Calculated properties

| crystal | symmetry | system | theory | remark | result |
|---|---|---|---|---|---|
| cyclo[C(CH2CH3)CH2CH2CH2CH]* on Al/Ru-terminated RuAl(110) | - | - | detailed balance with unit sticking on optB88-vdW//rev-vdW-DF2 | the same calculation in rev-vdW-DF2 missed its lab check on binding energies | log10 of the desorption rate constant in s⁻¹ (200 °C) 3.5; log10 of the desorption rate constant in s⁻¹ (300 °C) 6.1; log10 of the desorption rate constant in s⁻¹ (400 °C) 7.9 |
| amorphous-phase SrTiO3 | - | reaction Ti-O + HCl → Ti-Cl + H-O of one molecule with one Ti-O bond, at one 1.78 Å bond picked for a low product, with the attacked Ti bonded to 4 O, and the leaving O to 1 Ti and 3 Sr at angles of 91°, 107° and 148° to the bond, in the product | r2SCAN+rVV10 | a learned potential made the glass; other bonds change too; the molecule falls apart with no barrier; the attacked bond doesn't fully break | distance from the attacked Ti to the leaving O 1.94 Å; distance from the attacked Ti to the molecule's Cl 2.60 Å; distance from the molecule's Cl to the transferred H 2.53 Å; distance from the leaving O to the transferred H 0.98 Å |
| clean Cu(111) | - | band of the symmetric Cu-O stretch of O bonded to three Cu and Ru (2 modes per cell) at the reacting site after the step RuO4 → RuO3* + O*, slab model with a cell area of 0.9 nm² | rev-vdW-DF2 | such values missed their lab check in r2SCAN+rVV10; the product may have lower forms | harmonic wavenumber (intensity-weighted mean) 334 cm-1 |
| amorphous In-Ga-Zn oxide (In:Ga:Zn = 2:3:1) | - | O atom (bonded to 2 In and 2 Ga; 2.64 Å from the defect) at an O vacancy (charge +2; the missing O was bonded to 4 In; nearest metals In at 2.0 Å, In at 2.3 Å, In at 2.3 Å, In at 2.4 Å and Ga at 3.8 Å) | r²SCAN | not checked against measurements; a learned potential made the glass; includes a lasting rearrangement of the glass; without the cell's charged background, about 0.2 eV higher per unit of positive charge; with the core hole its sign may differ | initial-state O 1s binding-energy shift (relative to its element's mean in the defect-free film) 0.15 eV; initial-state O 1s binding-energy shift (relative to the same atom without the defect) 0.20 eV |
| fragmentation of surface-bound Rh(CH2CHCH2)3 into surface-bound Rh(CH2CHCH2)2 and CH2CHCH2 on the (111) face of rhodium initially covered by 1.9 CH2CHCH2/nm² | - | periodic surface cell of 1.57 square nanometres | harmonic transition-state theory on r2SCAN+rVV10//rev-vdW-DF2 | the same calculation in rev-vdW-DF2 missed its lab check on clean surfaces' barriers; the barrier may be far too high, as the path may not begin at the reactant's lowest pose; any barrier to entering the layer is left out; DFT didn't follow the whole path; the slab's lower magnetic state isn't used; may be too fast, as any rise to the separated fragments isn't counted | log10 of the reaction probability per collision from the gas (300 °C, if the layer doesn't block it) 0.0 |
| free-standing (111) slab of cubic (Fm-3m) HfO2 with 5 cation layers | - | HF uptake: 1 per 44 Å² per face | r2SCAN+rVV10 | not checked against measurements; the film left that phase as it relaxed, and what it became depends on the search; sensitive to the arrangement of H; the k-mesh can miss a band edge | ionisation energy (mean of both faces) 7.67 eV; electron affinity (mean of both faces) 2.76 eV; computed band gap (counting any surface states) 4.91 eV |
| SnS-type SnSiSeTe monolayer with Si and Se on top and Sn and Te on the bottom | - | uniform ferroelectric switching at fixed lattice constants, s = path length over every atom | r2SCAN+rVV10 | not checked against measurements; the gap closes away from the polar form, so it's sensitive to the k-mesh | energy relative to the start at s = 0.26 Å 85.2 meV per 4-atom cell; energy relative to the start at s = 0.49 Å 275.8 meV per 4-atom cell; energy relative to the start at s = 0.72 Å 433.4 meV per 4-atom cell; energy relative to the start at s = 0.99 Å 571.4 meV per 4-atom cell; energy relative to the start at s = 1.26 Å 706.4 meV per 4-atom cell; energy relative to the start at s = 1.55 Å 531.1 meV per 4-atom cell |
| bare hexagonal La2O3(0001) | - | surface O atom (bonded to 2 La, and to Mo of the adsorbate; 1.0 Å above the adsorbate-free surface's top heavy atom) beside intact adsorbed MoF6, coverage 0.83 per nm² | r2SCAN on r2SCAN+rVV10 geometries | partly dissociated, with a bond stretched by over 18%; at best metastable, as a reacted form is lower; a bond of the surface opens; a little less sure, as it converged slowly | Bader charge of O (with the core hole, counting its charge) -0.64 e |
| V-doped rutile TiO2 (4 V on Ti sites and 1 Ti vacancy per 12 formula units) | - | space group P1, lowest-energy configuration sampled, fully relaxed at zero pressure, a ≤ b in the parent rutile frame | GGA-PBEsol | not checked against measurements; the cell is polar, so this may be a frozen ferroelectric's response; undoped rutile TiO2 comes out much too soft; includes local shifts around the defects | ionic polarization from formal charges 23.2 μC/cm² |
| m-ZrO2 | - | Sr_{Zr}–H_{i} center, energetically preferred configuration in each charge state | r²SCAN | the pair may not be bound; not checked against measurements | transition level above valence band (-1/-3) 3.54 eV; pressure coefficient of the transition level's height above the valence band (-1/-3) 2 meV/GPa; pressure coefficient of the transition level's depth below the conduction band (-1/-3) -1 meV/GPa |
| metathesis reaction Rh(CH2CHCH2)(CO)2 + In(CH3)3 → Rh(CH3)(CO)2 + In(CH2CHCH2)(CH3)2 in the gas phase | - | - | PBE0-D3(BJ)//ωB97X-D3(BJ) | not checked against measurements | reaction enthalpy at 298 K 157.2 kJ/mol |
| S diffusion along the coincidence interface between Cu (111) and the O-terminated (0001) face of α-quartz SiO2 | - | 4:1 coincidence cell, rotation angle 0°, SiO2 strained by 2.8% and 2.8% | RPBE | the same calculation in r2SCAN missed its lab check; an idealized interface | energy of the substitutional S above the most stable state of S there 0.00 eV; energy of the pair of substitutional S and a vacancy on Cu sites above the most stable state of S there 0.14 eV; energy of the S interstitial or interstitialcy above the most stable state of S there 0.63 eV |
| gaseous CrI | - | name: chromium monoiodide | G0W0@ωB97X-D3(BJ)//ωB97X-D3(BJ) | not checked against measurements | binding energy of occupied level 1 (counted from the highest, with levels of like energy grouped) 8.2 eV; binding energy of occupied level 2 (counted from the highest, with levels of like energy grouped) 8.2 eV; binding energy of occupied level 3 (counted from the highest, with levels of like energy grouped) 8.9 eV; binding energy of occupied level 4 (counted from the highest, with levels of like energy grouped) 9.0 eV; binding energy of occupied level 5 (counted from the highest, with levels of like energy grouped) 9.7 eV; binding energy of occupied level 6 (counted from the highest, with levels of like energy grouped) 9.7 eV |
| cleavage of the Si–N bond of the silicon nitride cluster model Si(OH)3-NH2 by HF in aqueous solution | - | 6 extra explicit H2O, [etchant] = 1 M, associative pathway | B3LYP-D4/C-PCM | this method missed its lab check; ωB97M-V's Si-N barriers are far below those from measured etch rates | Gibbs energy rise at 25 °C (between the two points that set ωB97M-V's barrier) 39.8 kJ/mol |
| aqueous cleavage of the Si-H bond in SiH(NH2)2-H (cluster model of H-rich nitride or polysilazane) by HF2⁻ | - | 3 extra explicit H2O, [etchant] = 1 M, associative pathway | PBE0-D3(BJ)/SMD//B3LYP-D4 | this method missed its lab check; the change with temperature is unreliable; probably overstates the barrier, as another protonated group would leave first | log10 of the Eyring rate per bond in s⁻¹ (80 °C, 1 mol/L of etchant) 0.2 |
| amorphous phase of In-Ga-Zn-O with 3:1:1 cation stoichiometry | - | O atom (neighbours Ga at 1.86 Å (which has 4 O), Ga at 2.09 Å (4 O), In at 2.17 Å (6 O), In at 2.33 Å (6 O); 2.36 Å from the defect) at an O vacancy (charge 0; the missing O was bonded to 1 In and 2 Ga; nearest metals In at 1.5 Å, Ga at 1.6 Å, Ga at 2.4 Å, Zn at 2.7 Å and In at 3.4 Å) | r2SCAN with a full core hole | such values missed their lab check; a learned potential made the glass | shift of the onset of the O K-edge absorption (relative to the same atom without the defect) -0.11 eV; shift of the centroid of the O K-edge absorption (relative to the same atom without the defect) -0.31 eV |
| MoSi2 | I4/mmm, no. 139 | K diffusion via vacancies, substitutional on the Si site, paired with a Si vacancy, chemical potentials limited by the elemental phases or spontaneous vacancy formation, competing compounds neglected | r²SCAN | this method missed its lab check; may not be converged with the cell's size; diffusion in real samples may be far faster | activation energy of diffusion with equilibrium vacancies (Mo-rich) 2.05 eV; activation energy of diffusion with equilibrium vacancies (Si-rich) 2.75 eV |
| wurtzite AlN | P63mc | Zr on Al's site, charge 0, spin 1/2, about Cs symmetry | PBEsol on HSE06 geometries | - | net spin on all the Al atoms 0.22 electrons; net spin on all the N atoms 0.25 electrons; net spin on all the Zr atoms 0.53 electrons |
| amorphous In2O3 | - | In atom (bonded to 5 O; 3.25 Å from the defect) at interstitial H (charge -1; as a hydroxyl; nearest metals In at 2.6 Å, In at 2.7 Å, In at 2.7 Å, In at 2.8 Å and In at 2.9 Å) | r²SCAN | not checked against measurements; a learned potential made the glass; it may ionize in a larger cell; metals trap two of the electrons, and in HSE06 such forms are almost never as stable as charge +1; includes a lasting rearrangement of the glass; without the cell's charged background, about 0.2 eV higher per unit of positive charge; with the core hole its sign may differ | initial-state In 1s binding-energy shift (relative to its element's mean in the defect-free film) -0.14 eV; initial-state In 1s binding-energy shift (relative to the same atom without the defect) -0.01 eV |
| HCl adsorbed on the Ru/Si-terminated (110) facet of RuSi with CsCl-type structure at an P precoverage of 6.2 per nm² | - | periodic surface cell of 0.97 square nanometres | rev-vdW-DF2 | - | net Bader charge on the adsorbate -0.05 e; work function change on adsorption 0.17 eV; highest harmonic wavenumber of the adsorbate 2516 cm-1 |
| interstitial O in amorphous InGaZnO4 of low density (4.75 g/cm³) | - | - | HSE | a learned potential made the glass; not checked against measurements; it may sooner change its charge at most sites; a lower hop is often missed | standard deviation over sites of the lowest single-hop barrier (charge 0, the O-O bond passes to another pair of O) 0.15 eV |
| zircon-type HfSiO4 | - | La_{Hf}–H_{i} center, charge +2, spin 1, about C1 symmetry, nucleus: O with 1 Si at 1.66 Å and 2 Hf at 2.19 to 2.29 Å, 2.25 Å from the atom with the most spin | HSE | the defect's images may have set the spin's place | net p spin on the atom (in its PAW sphere) 0.297 electrons |
| perovskite CaTiO3 with 2 K on the Ca site and 1 O vacancy in 8 formula units | - | configuration: lowest-energy found, stress: none, space group: Pm, axes: pseudocubic (a ≤ b ≤ c) | DFT-LDA | the same calculation in r2SCAN+rVV10 missed its lab check; the perovskite cell's tilts and polarity may come from its cation order; the cell is polar, so this may be a frozen ferroelectric's response | soft-mode frequency along a 90 cm-1; soft-mode frequency along b 98 cm-1; soft-mode frequency along c 71 cm-1; soft-mode share of the ionic permittivity along a 0.18; soft-mode share of the ionic permittivity along b 0.15; soft-mode share of the ionic permittivity along c 0.39 |
| gaseous PdF(hfac) | - | name: fluoro(hexafluoroacetylacetonato)palladium | ωB97M-V//ωB97X-D3(BJ) | - | C 2p share of the orbital emptied by vertical ionization 44 %; O 2p share of the orbital emptied by vertical ionization 38 %; Pd 4d share of the orbital emptied by vertical ionization 12 %; root-mean-square radius of the orbital emptied by vertical ionization 1.9 Å |